Task: estimate the rVV10 result for AlSbSe₃ (space group C2/m).
Answer: K0 23 GPa

Q: What does PET-OMat-S (machine-learned potential) give for In₄Al₂As₃Bi₃ (space group P3m1)?
A: The K0 is 38 GPa.

Q: What does PET-OMat-S (machine-learned potential) give for Y2CoNiSe6 (space group R-3)?
A: The K0 is 82 GPa.

Q: What does SevenNet-0+D3(BJ) (machine-learned potential) give for HfSn3S3Se5 (space group P3m1)?
A: The K0 is 33 GPa.